Simulation summary

crystal	symmetry	system	functional	μ(Mo) [μ_B]
Ru	P63/mmc	solute Mo on the (0001) surface, unreconstructed, with the B step (close-packed, with a triangular microfacet), on the vicinal (01-19) surface with terraces 10.5 Å wide on average, between A and B steps in turn, one Mo per 8.1 Å of step, with Mo in place of a step-edge Ru atom	RPBE on rescaled PBEsol geometries	0.0